First-principles data

Within r2SCAN+rVV10, defect chalcopyrite CdGa2Te4 (I-4, No. 82) is found to have a mass density of 5.66 g/cm³, an energy relative to the most stable decomposition products of -16 meV/atom and an E_coh of 2.93 eV atom⁻¹. Measurements on it find a density of 5.77 g/cm³ (defect chalcopyrite).